r2SCAN run on orthorhombic LaAgO₃ (space group Pbcm, orthorhombic) finished: ωLO,max = 648 cm-1
r2SCAN+U and HSE06 run on rhombohedral BaV(BO₃)₂ (space group R-3, rhombohedral) finished: ωLO,max = 1418 cm-1
r2SCAN+rVV10 and HSE06 run on Cs3Fe2S4 (space group Pnma) finished: ωLO,max = 366 cm-1
r2SCAN run on trigonal KCaBe₂(BO₃)₂F (space group P-31c, trigonal) finished: ωLO,max = 1402 cm-1
r2SCAN+U and HSE06 run on rhombohedral ZnNiO₂ (space group R-3m, rhombohedral) finished: ωLO,max = 578 cm-1
r2SCAN and r2SCAN+rVV10 run on orthorhombic Cd₄SeS₃ (space group Pmn2₁, orthorhombic) finished: ωLO,max = 299 cm-1
r2SCAN+U and HSE06 run on orthorhombic Cr₃BO₆ (space group Pnma, orthorhombic) finished: ωLO,max = 1110 cm-1
r2SCAN run on Sr6CdHf(BO3)6 (space group R-3) finished: ωLO,max = 1372 cm-1